Q: What does LDA give for Nb2WRh3Al6 (Cmmm) (remark: doubtful: it includes the strain energy of another functional's geometry)?
A: The energy of mixing from NbRhAl2 and WRhAl2 in the P4/mmm structure is -4.205 meV/atom.